Computed values

the study of adsorption in HSE06 (starting from r²SCAN's structures) run on zirconium germanide Zr3Ge (space group P42/n), (110) slab, slab: large finished: adsorption energy of O by HSE06 = -2.666 eV
GGA-PBEsol run on Co5Al6 (space group Immm), (123) surface, no spin finished: surface energy = 2.24 J/m2
GGA-PBEsol run on ThFe2SiC (space group Cmcm) finished: formation energy = -0.56 eV/atom
r²SCAN+rVV10 run on Sr-Bi compound SrBi2 (space group P21/m) finished: net magnetic moment = 0.00 μB/atom
HSE run on Er2Hf2O7 pyrochlore (remark: 4f levels left out) finished: computed least direct gap = 4.48 eV, computed band gap with spin-orbit coupling = 4.39 eV
r²SCAN run on La-Pd-Al compound La3Pd3Al (space group Cmcm) finished: formation energy = -0.81 eV/atom
the study of doping limits (r²SCAN+rVV10, against HSE06's band edges) run on lithium aluminum sulfide LiAlS2 (space group Pna21) finished: n-type doping limit below the conduction-band bottom = 1.11 eV, p-type doping limit above the valence-band top = 0.94 eV, higher doping limit = 1.11 eV
RPBE run on zirconium gallium nitride Zr4GaN2 (space group Cmcm), (130) slab finished: adsorption energy of H by RPBE = -1.223 eV
a search for surface states (r²SCAN) run on Sr3Ge2B6O16 (space group P-1) finished: computed reach of empty surface states into the gap = 0.00 eV, computed reach of filled surface states into the gap = 0.49 eV, computed part of the gap that surface states fill = 0.49 eV
r²SCAN, from the Fermi surface run on Ti-Al compound TiAl2 (space group I41/amd) finished: mean plasma frequency = 3.37 eV
r²SCAN run on yttrium rhodium silicide Y4Rh9Si5 (space group R-3m), (11-29) slab finished: surface energy = 1.81 J/m2
HSE06 with spin-orbit coupling where it matters, at 300 K run on calcium cadmium oxide CaCd3O4 (space group Cmmm) finished: density-of-states mass of the electrons in HSE06 = 0.22 mₑ
r²SCAN run on samarium niobium nitride SmNbN2 (space group Pnma), (102) slab finished: surface energy = 1.77 J/m2
r²SCAN run on W-Tc-Ru compound WTc2Ru5 (space group Amm2) finished: formation energy = -0.05 eV/atom
r²SCAN run on (10-11) ordered Ga0.25Al1.75O3 surface (space group R-3) finished: surface energy = 1.84 J/m2
r²SCAN+rVV10 run on Sr2SiTe2Se2 (space group P21/m) finished: shear modulus = 18 GPa, Young's modulus = 47 GPa